Computed values

## CoPtSi4 (R-3m)
r2SCAN meta-GGA results
crystallographic density D$_{x}$: 7.162 g cm⁻³
nearest-neighbor distance averaged over all atoms: 2.322 Å
a-axis lattice constant: 3.879 Å
c lattice constant: 39.11 Å
average distance from the Pt site to its 8 nearest neighbors: 2.476 Å

## TlGaAlP$_{3}$ (Imm2)
DFT (PBEsol) results
crystallographic density D$_{x}$: 4.888 g cm⁻³
nearest-neighbor distance averaged over all atoms: 2.406 Å
a-axis lattice constant: 3.966 Å
unit cell dimension b: 3.977 Å
c lattice constant: 16.98 Å
average distance from the Tl site to its 4 nearest neighbors: 2.562 Å

## GaAl$_{2}$N$_{3}$ (P6$_{3}$mc)
DFT-LDA results
crystallographic density D$_{x}$: 4.346 g cm⁻³
nearest-neighbor distance averaged over all atoms: 1.893 Å
a-axis lattice constant: 3.114 Å
c lattice constant: 15.08 Å

## ScAl$_{2}$N$_{3}$ (P$\bar{3}$m1)
PBE+D3(BJ) results
crystallographic density D$_{x}$: 3.552 g cm⁻³
nearest-neighbor distance averaged over all atoms: 1.988 Å
a-axis lattice constant: 3.479 Å
c lattice constant: 12.58 Å
average distance from the Sc site to its 3 nearest neighbors: 2.008 Å

## CoAu$_{6}$Si (P4/mmm)
DFT-LDA results
crystallographic density D$_{x}$: 16.76 g cm⁻³
nearest-neighbor distance averaged over all atoms: 2.773 Å
average distance from the Au site to its 12 nearest neighbors: 2.814 Å

## TaSbO5 (Pmmm)
DFT (PBEsol) results
crystallographic density D$_{x}$: 6.613 g cm⁻³
nearest-neighbor distance averaged over all atoms: 1.935 Å
a-axis lattice constant: 3.835 Å
unit cell dimension b: 3.841 Å
c lattice constant: 13.05 Å

## rock-salt HgSe (Fm$\bar{3}$m)
DFT (PBEsol) results
crystallographic density D$_{x}$: 10.15 g cm⁻³
nearest-neighbor distance averaged over all atoms: 2.838 Å
a-axis lattice constant: 5.677 Å
average distance from the Hg site to its 6 nearest neighbors: 2.838 Å
measured: HgSe (tiemannite, F-43m): density = 8.266 g/cm³

## Mg2SSe (P3m1)
DFT (PBEsol) results
crystallographic density D$_{x}$: 2.730 g cm⁻³
nearest-neighbor distance averaged over all atoms: 2.478 Å
a-axis lattice constant: 4.120 Å
c lattice constant: 6.605 Å
average distance from the Mg site to its 4 nearest neighbors: 2.509 Å

## YScAlN$_{3}$ (Imm2)
DFT (PBEsol) results
crystallographic density D$_{x}$: 4.905 g cm⁻³
nearest-neighbor distance averaged over all atoms: 2.153 Å
a-axis lattice constant: 3.142 Å
unit cell dimension b: 4.630 Å
c lattice constant: 9.441 Å
average distance from the Al site to its 6 nearest neighbors: 2.189 Å

## Sn$_{5}$Si$_{9}$ (R3m)
DFT (PBE) results
crystallographic density D$_{x}$: 3.929 g cm⁻³
nearest-neighbor distance averaged over all atoms: 2.493 Å
a-axis lattice constant: 4.144 Å
c lattice constant: 72.13 Å
average distance from the Sn site to its 4 nearest neighbors: 2.636 Å

## rutile FeF$_{2}$ (P4$_{2}$/mnm)
r2SCAN meta-GGA results
crystallographic density D$_{x}$: 4.326 g cm⁻³
nearest-neighbor distance averaged over all atoms: 1.977 Å
a-axis lattice constant: 4.653 Å
c lattice constant: 3.328 Å
average distance from the Fe site to its 6 nearest neighbors: 2.072 Å
measured: density = 4.28 g/cm³ (rutile), a = 4.7 Å (tP6)

## ordered Ga$_{2}$Se$_{1.5}$Te$_{1.5}$ (P2/m)
PBE+D3(BJ) results
crystallographic density D$_{x}$: 6.182 g cm⁻³
nearest-neighbor distance averaged over all atoms: 2.606 Å
a-axis lattice constant: 6.755 Å
unit cell dimension b: 3.746 Å
c lattice constant: 9.538 Å
β angle of the conventional unit cell: 90.45 degrees

## LaHg$_{3}$ (Pm$\bar{3}$m)
DFT (PBEsol) results
remark: doubtful
crystallographic density D$_{x}$: 12.04 g cm⁻³
measured: LaHg3 (Ni3Sn type, hexagonal, P63/mmc): density = 12.3 g/cm³ (X-ray density, calculated from measured cell)

## parascandolaite (KMgF$_{3}$)
DFT (PBEsol) results
crystallographic density D$_{x}$: 3.132 g cm⁻³
nearest-neighbor distance averaged over all atoms: 2.164 Å
a-axis lattice constant: 3.996 Å
average distance from the K site to its 12 nearest neighbors: 2.826 Å
measured: density = 3.188 g/cm³ (cubic perovskite, 293 K, X-ray density), a = 3.973 Å (perovskite, pseudocubic one-formula cell)

## CoSnSb$_{2}$ (R3m)
DFT-LDA results
crystallographic density D$_{x}$: 6.564 g cm⁻³
nearest-neighbor distance averaged over all atoms: 2.503 Å
a-axis lattice constant: 4.182 Å
c lattice constant: 21.11 Å
average distance from the Co site to its 4 nearest neighbors: 2.422 Å

## ordered KBeAs$_{0.5}$Sb$_{0.5}$ (P$\bar{6}$m2)
DFT (PBEsol) results
crystallographic density D$_{x}$: 3.272 g cm⁻³
nearest-neighbor distance averaged over all atoms: 2.709 Å
a-axis lattice constant: 4.045 Å
c lattice constant: 10.49 Å
average distance from the K site to its 12 nearest neighbors: 3.512 Å